DFT results

Crystal  Symmetry  Functional  Cd-site bond length averaged over the 12 nearest neighbours [angstrom]
Zn4Au4CdMgBa2  C2/m  r2SCAN meta-GGA  2.975